Simulation summary

compound	space group	method	average volume per atom [Å³ per atom]
Ti$_{3}$Fe$_{2}$Pd	#123	MACE-MPA-0 (machine-learned potential)	13.9